Calculated properties

Crystal	Symmetry	System	Method	Remark	Top optical phonon [cm⁻¹]
Y₃SiC	Pm3̄m	fixed Sc₃SiC cell	hybrid DFT (HSE06)	without LO-TO splitting	612